First-principles data

formula, space group, case, method, remark, result
wurtzite MnTe, P63mc, "(11-20) surface, 6.6 Å film", DFT (PBEsol), not the ground state, mean NN distance 2.662 angstrom; film thickness measured between the outermost atomic centers 4.748 angstrom; min. internuclear distance 2.644 angstrom
WC-type molybdenum monocarbide, -, "silver dopant on a molybdenum site, 1 in every 18 substituted", SevenNet-l3i5 (machine-learned potential), -, substitution energy E_sub 5.58 eV
Ta4WMo, P4/mmm, -, HSE12s+SOC, -, computed bandgap energy 0.00 eV
Mn3P, No. 82, "(110) facet, 12.4 Å thick", DFT (PBEsol), doubtful, mean NN distance 2.238 angstrom; film thickness measured between the outermost atomic centers 10.93 angstrom; min. internuclear distance 2.209 angstrom
Cd5Zn5S8Se2, Cm, "Bi substituting for Se (site 2 of 2), 1 in 4", DFT (r2SCAN), -, length of lattice vector a 29.45 angstrom; b-axis lattice constant 3.958 angstrom; c-axis lattice parameter 8.062 angstrom; average of the 4 shortest interatomic distances from the doping site 2.725 angstrom; ΔV_atom/V_atom 1.406 %
ScTaO4, P21, "(001) surface, 10.3 Å film", DFT (r2SCAN), -, mean NN distance 1.992 angstrom; film thickness measured between the outermost atomic centers 9.414 angstrom; min. internuclear distance 1.938 angstrom
YPd5Si, P4/mmm, "neutral Si vacancy, 28-atom cell, from the pure elements", r²SCAN-L, doubtful: it includes the strain energy of another functional's geometry, E_form 3.38 eV
Al3Sc6In2GaN12, No. 2, -, DFT (LDA), doubtful: it includes the strain energy of another functional's geometry, enthalpy of formation -1.48 eV per atom